Calculated properties

| compound | space group | theory | result |
|---|---|---|---|
| LaMg₃Al₈ | P3m1 | DFT-r2SCAN | number of 5d electrons per lanthanum atom in filled states 2.8; band center ε_5d − EF of occupied La states -2.25 eV; number of 4f electrons per lanthanum atom in filled states 0.2; band center ε_4f − EF of occupied La states -1.35 eV; number of 3p electrons per aluminum atom in filled states 2.4; band center ε_3p − EF of occupied Al states -3.59 eV |
| CsRbMnF₅ | Pmmm | r²SCAN+U | number of 2p electrons per fluorine atom in filled states 5.7; F 2p-band center vs. VBM (occupied states) -3.41 eV |
| Zn4InGa | F-43m | DFT-r2SCAN | number of 3d electrons per zinc atom in filled states 10; band center ε_3d − EF of occupied Zn states -8.06 eV; number of 5s electrons per indium atom in filled states 1.5; band center ε_5s − EF of occupied In states -5.30 eV; number of 5p electrons per indium atom in filled states 2.7; band center ε_5p − EF of occupied In states -4.20 eV |
| Sc₂Pt₂Al₃Ge | Cm | DFT-r2SCAN | number of 4s electrons per germanium atom in filled states 1.3; band center ε_4s − EF of occupied Ge states -9.44 eV; number of 4p electrons per germanium atom in filled states 3.0; band center ε_4p − EF of occupied Ge states -3.93 eV |
| NbRuAs | Pnma | DFT-r2SCAN | number of 4p electrons per arsenic atom in filled states 3.4; band center ε_4p − EF of occupied As states -5.38 eV |
| Ba₂PbOsO₆ | P1̄ | DFT-r2SCAN | number of 5p electrons per barium atom in filled states 5.9; band center ε_5p − EF of occupied Ba states -12.21 eV; number of 6s electrons per lead atom in filled states 1.8; band center ε_6s − EF of occupied Pb states -6.44 eV; number of 6p electrons per lead atom in filled states 0.9; band center ε_6p − EF of occupied Pb states -4.55 eV |
| Ca2Al(SO4)2ClF2·4H2O | I4/m | DFT-r2SCAN | number of 3p electrons per aluminum atom in filled states 0.6; Al 3p-band center vs. VBM (occupied states) -5.15 eV; number of 1s electrons per hydrogen atom in filled states 0.4; H 1s-band center vs. VBM (occupied states) -7.22 eV; number of 3p electrons per sulfur atom in filled states 1.2; S 3p-band center vs. VBM (occupied states) -5.96 eV |
| C₁₄H₁₈Br₄GeN₂ | C2/m | r²SCAN+rVV10 | number of 4p electrons per germanium atom in filled states 1.5; Ge 4p-band center vs. VBM (occupied states) -4.03 eV; number of 2p electrons per carbon atom in filled states 2.9; C 2p-band center vs. VBM (occupied states) -4.88 eV; number of 4p electrons per bromine atom in filled states 5.4; Br 4p-band center vs. VBM (occupied states) -1.50 eV |
| FrNpBr₆ | R3̄m | r²SCAN+U | number of 6d electrons per neptunium atom in filled states 2.4; number of 5f electrons per neptunium atom in filled states 3.8; Np 5f-band center vs. VBM (occupied states) -1.38 eV; number of 4p electrons per bromine atom in filled states 5.2; Br 4p-band center vs. VBM (occupied states) -1.43 eV |
| Hf₃Ti₂In₄ | C2/m | DFT-r2SCAN | number of 5p electrons per indium atom in filled states 2.4; band center ε_5p − EF of occupied In states -3.00 eV |
| Sr8Cu4Mn6O15S4 | C2/m | DFT-r2SCAN | number of 3p electrons per sulfur atom in filled states 5.2; band center ε_3p − EF of occupied S states -4.21 eV |
| Y2Ni3AuSi4 | P-4m2 | DFT-r2SCAN | number of 3p electrons per silicon atom in filled states 3.0; band center ε_3p − EF of occupied Si states -3.77 eV |
| AgMnOTe | P4/nmm | DFT-r2SCAN | number of 4d electrons per silver atom in filled states 9.8; band center ε_4d − EF of occupied Ag states -4.29 eV; number of 3d electrons per manganese atom in filled states 5.1; band center ε_3d − EF of occupied Mn states -3.42 eV; number of 2p electrons per oxygen atom in filled states 5.2; band center ε_2p − EF of occupied O states -5.12 eV |
| SmCuPb | P6₃mc | DFT-r2SCAN | number of 6p electrons per lead atom in filled states 3.2; band center ε_6p − EF of occupied Pb states -2.51 eV |
| La₂CuMnS₅ | Cmc2₁ | DFT-r2SCAN | number of 5d electrons per lanthanum atom in filled states 1.8; number of 4f electrons per lanthanum atom in filled states 0.2; band center ε_4f − EF of occupied La states -2.14 eV; number of 3d electrons per copper atom in filled states 9.6; band center ε_3d − EF of occupied Cu states -2.23 eV; number of 3d electrons per manganese atom in filled states 5.3 |
| LaIr2O6 | P-31m | DFT-r2SCAN | number of 2p electrons per oxygen atom in filled states 4.8; O 2p-band center vs. VBM (occupied states) -4.29 eV |
| La₄Pd₂Cu₅ | P2/m | DFT-r2SCAN | number of 5d electrons per lanthanum atom in filled states 2.3; band center ε_5d − EF of occupied La states -2.30 eV; number of 4f electrons per lanthanum atom in filled states 0.2; band center ε_4f − EF of occupied La states -2.13 eV; number of 4d electrons per palladium atom in filled states 9.3; band center ε_4d − EF of occupied Pd states -3.48 eV |
| BaMg₂InGe | I4mm | DFT-r2SCAN | number of 4s electrons per germanium atom in filled states 1.6; band center ε_4s − EF of occupied Ge states -8.40 eV; number of 4p electrons per germanium atom in filled states 4.0; band center ε_4p − EF of occupied Ge states -2.16 eV |
| Cu₃NiBr₈ | C2/m | r²SCAN+U+rVV10 | number of 3d electrons per copper atom in filled states 9.5; Cu 3d-band center vs. VBM (occupied states) -3.56 eV; number of 3d electrons per nickel atom in filled states 8.3; Ni 3d-band center vs. VBM (occupied states) -3.64 eV; number of 4p electrons per bromine atom in filled states 5.4; Br 4p-band center vs. VBM (occupied states) -2.33 eV |
| CoPtSn4 | P4/mmm | DFT-r2SCAN | number of 5p electrons per tin atom in filled states 2.6; band center ε_5p − EF of occupied Sn states -3.95 eV |
| Ag₃GeO₄ | P4̄3n | DFT-r2SCAN | number of 2p electrons per oxygen atom in filled states 5.0; band center ε_2p − EF of occupied O states -3.90 eV |
| HgIn₂I₈ | C2/m | r²SCAN+rVV10 | number of 5d electrons per mercury atom in filled states 10; Hg 5d-band center vs. VBM (occupied states) -6.16 eV; number of 5s electrons per indium atom in filled states 1.1; In 5s-band center vs. VBM (occupied states) -5.89 eV; number of 5p electrons per indium atom in filled states 1.6; number of 5p electrons per iodine atom in filled states 5.3 |
| NaLiTcF₆ | P3̄1c | DFT-r2SCAN | number of 4d electrons per technetium atom in filled states 4.5; Tc 4d-band center vs. VBM (occupied states) -3.25 eV; number of 2p electrons per fluorine atom in filled states 5.6; F 2p-band center vs. VBM (occupied states) -4.04 eV |
| Sc6As2PTe3 | C2/m | DFT-r2SCAN | number of 3d electrons per scandium atom in filled states 1.9; band center ε_3d − EF of occupied Sc states -2.91 eV; number of 4s electrons per arsenic atom in filled states 1.6; band center ε_4s − EF of occupied As states -11.52 eV; number of 4p electrons per arsenic atom in filled states 4.1; band center ε_4p − EF of occupied As states -3.42 eV |
| TaMoIr6 | P4/mmm | DFT-r2SCAN | number of 5d electrons per tantalum atom in filled states 3.9; band center ε_5d − EF of occupied Ta states -4.14 eV; number of 4d electrons per molybdenum atom in filled states 5.1; band center ε_4d − EF of occupied Mo states -4.03 eV; number of 5d electrons per iridium atom in filled states 7.8; band center ε_5d − EF of occupied Ir states -3.96 eV |
| Sc₃Ni₈Ga₄ | Fm3̄m | DFT-r2SCAN | number of 3d electrons per scandium atom in filled states 1.9; band center ε_3d − EF of occupied Sc states -2.30 eV; number of 3d electrons per nickel atom in filled states 8.9; band center ε_3d − EF of occupied Ni states -2.00 eV; number of 4s electrons per gallium atom in filled states 1.3; band center ε_4s − EF of occupied Ga states -7.36 eV |
| Pb2CeF8 | C2/m | r²SCAN+rVV10 | number of 6s electrons per lead atom in filled states 1.9; Pb 6s-band center vs. VBM (occupied states) -4.00 eV; number of 6p electrons per lead atom in filled states 0.7; Pb 6p-band center vs. VBM (occupied states) -3.40 eV; number of 5d electrons per cerium atom in filled states 1.1; Ce 5d-band center vs. VBM (occupied states) -3.94 eV |
| Hg2HfCl5 | P-1 | r²SCAN+rVV10 | number of 5d electrons per mercury atom in filled states 10; band center ε_5d − EF of occupied Hg states -6.38 eV; number of 5d electrons per hafnium atom in filled states 2.4; number of 3p electrons per chlorine atom in filled states 5.4; band center ε_3p − EF of occupied Cl states -3.56 eV |
| FeNb₂O₆ | P4₂/mnm | r²SCAN+U | number of 3d electrons per iron atom in filled states 6.1; Fe 3d-band center vs. VBM (occupied states) -3.40 eV; number of 4d electrons per niobium atom in filled states 2.5; Nb 4d-band center vs. VBM (occupied states) -5.26 eV; number of 2p electrons per oxygen atom in filled states 4.9; O 2p-band center vs. VBM (occupied states) -3.92 eV |
| TiCrGaC | P-3m1 | DFT-r2SCAN | number of 3d electrons per titanium atom in filled states 2.8; band center ε_3d − EF of occupied Ti states -2.39 eV; number of 3d electrons per chromium atom in filled states 4.9; band center ε_3d − EF of occupied Cr states -2.49 eV; number of 4s electrons per gallium atom in filled states 1.2; band center ε_4s − EF of occupied Ga states -6.07 eV |
| Na₂InNpCl₆ | R3 | r²SCAN+U | number of 3p electrons per chlorine atom in filled states 5.5; Cl 3p-band center vs. VBM (occupied states) -3.09 eV |
| CuAu₄Ga₂ | R3̄m | DFT-r2SCAN | number of 3d electrons per copper atom in filled states 9.8; band center ε_3d − EF of occupied Cu states -2.79 eV; number of 5d electrons per gold atom in filled states 9.6; band center ε_5d − EF of occupied Au states -4.99 eV; number of 4s electrons per gallium atom in filled states 1.4; band center ε_4s − EF of occupied Ga states -7.26 eV |